DFT results

- m-HfO2, Tc-for-Hf substitution, charge 0, spin 3/2, about C1 symmetry, nucleus: O with 3 Hf at 2.07 to 2.13 Å, 2.71 Å from the atom with the most spin: HSE net p-electron spin within the atom's projector augmented-wave sphere 0.026 electrons
- alpha-Al2O3, Cu interstitial complexed with a Ca-for-Al substitution, charge +1, spin 1/2, about C1 symmetry, nucleus: O with 4 Al at 1.89 to 2.09 Å and 1 Cu at 2.03 Å, 2.03 Å from the atom with the most spin: HSE net p-electron spin within the atom's projector augmented-wave sphere 0.025 electrons
- cubic Y2O3 (No. 206), Zn-for-Y substitution, charge 0, spin 1/2, on the Y site with 6 O at a mean 2.28 Å, about C1 symmetry, nucleus: O with 3 Y at 2.26 to 2.37 Å, with the most spin: HSE (remark: a lower, rearranged state exists) net p-electron spin within the atom's projector augmented-wave sphere 0.664 electrons
- baddeleyite (ZrO2), Ti-for-Zr substitution complexed with a N-for-O substitution, charge 0, spin 1/2, on the O site with 3 Zr at a mean 2.09 Å, about C1 symmetry, nucleus: O with 1 Ti at 1.86 Å and 2 Zr at 2.15 to 2.22 Å, 2.66 Å from the atom with the most spin: HSE (remark: this charge is never the stable one) net p-electron spin within the atom's projector augmented-wave sphere 0.048 electrons
- w-AlN, Sc-for-Al substitution complexed with a Be-for-Al substitution, charge +1, spin 1, about C1 symmetry, nucleus: N with 1 Be at 1.71 Å, 2 Al at 1.94 to 1.97 Å and 1 Sc at 2.14 Å, 3.23 Å from the atom with the most spin: HSE net p-electron spin within the atom's projector augmented-wave sphere 0.458 electrons
- β-Ga2O3 (No. 12), Zn-for-Ga substitution complexed with a Cl-for-O substitution, charge +1, spin 1/2, on the Ga site with 4 O at a mean 1.84 Å and the O site with 3 Ga at a mean 1.91 Å, about C1 symmetry, nucleus: O with 3 Ga at 1.88 to 2.08 Å, 2.34 Å from the atom with the most spin: HSE net p-electron spin within the atom's projector augmented-wave sphere 0.277 electrons
- MgO (magnesium oxide) (No. 225), Sc-for-Mg substitution complexed with a Li-for-Mg substitution, charge +1, spin 1/2, about Cs symmetry, nucleus: O with 5 Mg at 2.14 to 2.21 Å and 1 Li at 2.32 Å, with the most spin: HSE (remark: HSE06, which gave the structure, may spread the hole too far) net p-electron spin within the atom's projector augmented-wave sphere 0.535 electrons
- rutile TiO2 (No. 136), Ni-for-Ti substitution, charge +1, spin 1/2, about C1 symmetry, nucleus: O with 1 Ni at 1.88 Å and 2 Ti at 1.90 to 2.07 Å, 2.62 Å from the atom with the most spin: HSE (remark: this charge is never the stable one; the ground state is unsure) net p-electron spin within the atom's projector augmented-wave sphere 0.020 electrons
- A-type La2O3, Co-for-La substitution, charge +1, spin 5/2, about C3v symmetry, nucleus: O with 1 Co at 1.79 Å and 3 La at 2.62 to 2.70 Å, 1.79 Å from the atom with the most spin, mean of 3 alike: HSE net p-electron spin within the atom's projector augmented-wave sphere 0.378 electrons
- Si2N2O (Cmc21), F on O's site next to N on O's site, charge +1, spin 1/2, about Cs symmetry, nucleus: N with 3 Si at 1.68 to 1.74 Å, 2.64 Å from the atom with the most spin, mean of 2 alike: HSE net p-electron spin within the atom's projector augmented-wave sphere 0.032 electrons
- HfZrO4 (hafnium zirconium oxide) (No. 7), W-for-Hf substitution complexed with a La-for-Zr substitution, polar orthorhombic phase, Hf and Zr in alternate (001) planes, charge -3, spin 1, about C1 symmetry, nucleus: O with 2 Zr at 2.14 to 2.22 Å, 1 W at 2.21 Å and 1 Hf at 2.24 Å, 2.21 Å from the atom with the most spin: HSE net p-electron spin within the atom's projector augmented-wave sphere 0.017 electrons
- quartz-type GeO2, H interstitial complexed with an Al-for-Ge substitution, charge +1, spin 1/2, about C1 symmetry, nucleus: O with 1 Al at 1.69 Å and 1 Ge at 1.73 Å, 2.8 Å from the atom with the most spin: HSE (remark: HSE06, which gave the structure, may spread the hole too far) net p-electron spin within the atom's projector augmented-wave sphere 0.041 electrons
- HfSiO4 (I41/amd), La on Hf's site next to interstitial H, charge -1, spin 1/2, about C1 symmetry, nucleus: O with 1 Si at 1.64 Å and 2 Hf at 2.12 to 2.20 Å, 2.14 Å from the atom with the most spin: HSE (remark: this charge is never the stable one) net p-electron spin within the atom's projector augmented-wave sphere 0.037 electrons
- β-Si3N4, Ag interstitial, charge -2, spin 1/2, about Cs symmetry, nucleus: N with 3 Si at 1.73 to 1.77 Å, 3.38 Å from the atom with the most spin, mean of 2 alike: HSE (remark: this charge is never the stable one) net p-electron spin within the atom's projector augmented-wave sphere 0.014 electrons
- α-quartz SiO2, Sn-for-Si substitution complexed with a S-for-O substitution, charge +3, spin 1/2, about C1 symmetry, nucleus: O with 1 S at 1.55 Å and 1 Si at 1.75 Å, 1.55 Å from the atom with the most spin: HSE net p-electron spin within the atom's projector augmented-wave sphere 0.114 electrons